r2SCAN+U+rVV10 gives triclinic F3H2O2PbV (P-1) an avg. spin mag. moment per V (own + induced) of 2 Bohr magnetons. r²SCAN gives TmTcF7 (P21) an avg. spin mag. moment per Tc (own + induced) of 3 Bohr magnetons. r²SCAN predicts that orthorhombic Ca2FeN2 (Pnma) has an avg. spin mag. moment per Fe (own + induced) of 3.4 Bohr magnetons. r²SCAN gives hexagonal K3LiO9Os2 (P63/mmc) an avg. spin mag. moment per Os (own + induced) of 0.99 Bohr magnetons. r2SCAN+U gives CoF2 (Fm-3m) an avg. spin mag. moment per Co (own + induced) of 3 Bohr magnetons. r²SCAN predicts that triclinic FMnP (P-1) has an avg. spin mag. moment per Mn (own + induced) of 4.3 Bohr magnetons. r2SCAN+U+rVV10 predicts that monoclinic Cl4FeTl (P21/m) has an avg. spin mag. moment per Fe (own + induced) of 5 Bohr magnetons. r²SCAN predicts that orthorhombic CsCuS3Sc (Cmcm) has an avg. spin mag. moment per Cu (own + induced) of 0.77 Bohr magnetons. r²SCAN predicts that monoclinic CuGaLaO5Sr (Cc) has an avg. spin mag. moment per Cu (own + induced) of 0.65 Bohr magnetons. r²SCAN gives orthorhombic BaMgMnTe3 (Cmcm) an avg. spin mag. moment per Mn (own + induced) of 4.91 Bohr magnetons. r²SCAN gives Ca4Ru6O19 (I23) an avg. spin mag. moment per Ru (own + induced) of 2.42 Bohr magnetons. r²SCAN predicts that LiBa3Ru2O9 (Cmcm) has an avg. spin mag. moment per Ru (own + induced) of 2.29 Bohr magnetons. r2SCAN+U predicts that orthorhombic F7MoRb2 (Pmn21) has an avg. spin mag. moment per Mo (own + induced) of 1 Bohr magnetons. r2SCAN+U gives MnF4 (I41md) an avg. spin mag. moment per Mn (own + induced) of 3 Bohr magnetons. r2SCAN+rVV10 predicts that monoclinic CrPS2Se2 (C2/m) has an avg. spin mag. moment per Cr (own + induced) of 3 Bohr magnetons. r²SCAN predicts that monoclinic BeF6GdRb (P21/m) has an avg. spin mag. moment per Gd (own + induced) of 7 Bohr magnetons. r2SCAN+rVV10 gives triclinic PS4V (P-1) an avg. spin mag. moment per V (own + induced) of 2 Bohr magnetons. r2SCAN+U predicts that monoclinic Li3MoO6Sr2 (C2/m) has an avg. spin mag. moment per Mo (own + induced) of 1 Bohr magnetons. r²SCAN predicts that trigonal AsIrMgO6 (P-31c) has an avg. spin mag. moment per Ir (own + induced) of 1.95 Bohr magnetons. r2SCAN+U gives EuRh2 (Fd-3m) an avg. spin mag. moment per Eu (own + induced) of 6.4 Bohr magnetons. r²SCAN predicts that hexagonal Ac3AlMnS7 (P63) has an avg. spin mag. moment per Mn (own + induced) of 4.93 Bohr magnetons. r²SCAN predicts that tetragonal FeGa2Ni (P4/mmm) has an avg. spin mag. moment per Fe (own + induced) of 2.32 Bohr magnetons. r²SCAN predicts that cubic CoNbRhZn (F-43m) has an avg. spin mag. moment per Co (own + induced) of 1.29 Bohr magnetons. r²SCAN predicts that CH6MnN10 (P21/c) has an avg. spin mag. moment per Mn (own + induced) of 4.92 Bohr magnetons. r2SCAN+rVV10 predicts that GdO(NO3) (Aem2) has an avg. spin mag. moment per Gd (own + induced) of 7 Bohr magnetons. r²SCAN predicts that LiSm2OsO6 (P21/c) has an avg. spin mag. moment per Os (own + induced) of 3 Bohr magnetons. r²SCAN predicts that Ba2FeS3 (Pnma) has an avg. spin mag. moment per Fe (own + induced) of 3.94 Bohr magnetons. r2SCAN+U predicts that triclinic CoO8RbS2 (P-1) has an avg. spin mag. moment per Co (own + induced) of 4 Bohr magnetons. r2SCAN+U predicts that triclinic CoO3Zn (P-1) has an avg. spin mag. moment per Co (own + induced) of 1 Bohr magnetons. r2SCAN+U predicts that monoclinic CrMg2O6W (P21/c) has an avg. spin mag. moment per Cr (own + induced) of 3 Bohr magnetons and an avg. spin mag. moment per W (own + induced) of 1 Bohr magnetons. r2SCAN+U gives Na3LiCrSbO6 (C2) an avg. spin mag. moment per Cr (own + induced) of 3 Bohr magnetons. r2SCAN+rVV10 predicts that tetragonal AlInMnTe4 (I-4) has an avg. spin mag. moment per Mn (own + induced) of 5 Bohr magnetons.